DFT results

Calculations on monoclinic Ba₂AgNi₃F₁₂ [C2/m] with r2SCAN+U (remark: has imaginary modes) yield a most imaginary phonon frequency of -69 cm-1, a highest phonon frequency of 574 cm-1 and a highest longitudinal phonon frequency at gamma of 574 cm-1.